r2SCAN+rVV10 predicts that triclinic P2S7 (space group P-1) (at a temperature of 300 K) has a cubic force at classical thermal amplitudes (% of harmonic) of 16, a percentage contribution of four-phonon processes to the scattering of heat-carrying phonons of 12 and a 100 × κC/(κP + κC) of 10. DFT (r2SCAN) gives arsenopyrite-type RhP2 (space group P21/c) (at 600 K) a cubic force at classical thermal amplitudes (% of harmonic) of 16, a percentage contribution of four-phonon processes to the scattering of heat-carrying phonons of 3 and a 100 × κC/(κP + κC) of 1. DFT (r2SCAN) gives rhombohedral Ca3MoO6 (space group R-3) (at a temperature of 600 K) a cubic force at classical thermal amplitudes (% of harmonic) of 23, a percentage contribution of four-phonon processes to the scattering of heat-carrying phonons of 7 and a 100 × κC/(κP + κC) of 20. DFT (r2SCAN) predicts that NiGe2 (space group Cmce) (at 300 K) has a cubic force at classical thermal amplitudes (% of harmonic) of 21, a percentage contribution of four-phonon processes to the scattering of heat-carrying phonons of 7 and a 100 × κC/(κP + κC) of 9.